Computed values

| crystal | case | theory | remark | lg of the uptake rate on surface-oxidised W relative to that on SiOCH, at 250 °C | lg of the uptake rate on surface-oxidised W relative to that on SiOCH, at 350 °C |
|---|---|---|---|---|---|
| amorphous WO3 with 4.1 OH per nm² (a model of tungsten's native oxide) versus methylated amorphous SiO2 (a model of SiOCH), with 2.8 Si-CH3 and 1.4 OH per nm² | initial uptake of bis(ethylcyclopentadienyl)ruthenium after the inhibitor butylphosphonic acid (100 Pa; a full layer wherever it stays), precursor partial pressure 10 Pa | transition-state theory on optB88-vdW//r2SCAN+rVV10 (no better than guessing on published processes) | r2SCAN+rVV10 missed its lab check on sticking probabilities; first steps on ideal surfaces, not a film's selectivity; one patch of a glass that a learned potential made; the slab may have a lower form; this approach missed its lab check on selectivity; uptake on oxidised W is rough | 6.7 | 5.5 |